LDA on r2SCAN+rVV10 geometries predicts that a shorted MIM capacitor with a wurtzite Al0.67Sc0.33N(0001) dielectric and Al(111) electrodes (8 cation planes thick, ordered alloy with zigzag chains of the rarer cation, fcc Al strained to fit the film, abrupt single-domain model, with 1 N removed and 1 O added for each outermost cation at its top interface, polarized toward the top interface) (remark: not checked against measurements; an electrode reconstructed; an electrode reconstructed in the reference capacitor; includes any change in the interface's reconstruction) has an energy change from the stoichiometric interface (relative to N2 and O2 at 0 K, uncorrected) of -2.24 eV per N replaced.
harmonic transition-state theory on rev-vdW-DF2 predicts that the reaction Ru(OH)* → RuO* + H* on Ru/Si-terminated CsCl-type RuSi(110) (remark: this method missed its lab check on barriers) has a log10(k1/s⁻¹), forward step, T = 200 °C of -1.3, a log10(k1/s⁻¹), forward step, T = 300 °C of 1.0, a log10(k1/s⁻¹), forward step, T = 400 °C of 2.7 and a log10(k_rev/s⁻¹) at 300 °C, per site at unit coverages of 5.3.
rev-vdW-DF2 gives the reaction AlH(dmap)* → Al(dmap)* + H* on Cu(111) (dmap: 1-dimethylamino-2-propoxide) (remark: this method missed its lab check) a reaction barrier measured from the adsorbed reactant of 0.07 eV.
DFT-HSE06 predicts that the Al-H pair (Al_Si–H_i) in sinoite (Si2N2O) (charge -1, spin 1/2, about C1 symmetry, nucleus: H with 2 O at 2.39 to 2.46 Å and 2 N at 2.46 to 2.55 Å, part of the defect and with the most spin) (remark: this charge is never the stable one) has a weakest principal component of the ¹H hyperfine interaction of 1407 MHz, an intermediate-magnitude principal value of the ¹H hyperfine tensor of 1409 MHz and a largest-magnitude eigenvalue of A(¹H) of 1410 MHz.
r2SCAN with HSE06 band edges predicts that a H interstitial in rhombohedral YOF [R-3m, #166] (remark: a lower state may be missing) has a most positive stable charge state of 1 e and a minimum stable charge q_min of -1 e.
r2SCAN+rVV10 predicts that a vacuum-separated ZrO2 (011) slab containing 8 cation layers and constructed from the monoclinic structure (space group P21/c) (1 H2O adsorbed on each surface per 38 Å² cell) (remark: not checked against measurements) has a mean Bader charge of the cations in cation layer 1, counted inward from the surface and averaged over the two faces of 2.66 e, a mean Bader charge of the cations in cation layer 2, counted inward from the surface and averaged over the two faces of 2.67 e, a mean Bader charge of the cations in cation layer 3, counted inward from the surface and averaged over the two faces of 2.68 e and a mean Bader charge of the cations in cation layer 4, counted inward from the surface and averaged over the two faces of 2.67 e.
RPBE on r2SCAN geometries predicts that v_Al migration in Al2Cu [I4/mcm, #140] (self-diffusion, rich conditions limited only by precipitation of the pure elements or spontaneous vacancies, not by secondary compounds) (remark: the same calculation in r2SCAN missed its lab check; diffusion in real samples may be far faster) has an activation energy of diffusion with equilibrium vacancies, Cu-rich of 1.61 eV and an activation energy of diffusion with equilibrium vacancies, Al-rich of 1.83 eV.
PBE0-D3(BJ)//ωB97X-D3(BJ) predicts that the gas-phase dissociative electron attachment e⁻ + RhOI2 → RhOI⁻ + I (remark: not checked against measurements) has a thermodynamic threshold (T = 0 K) of -0.89 eV.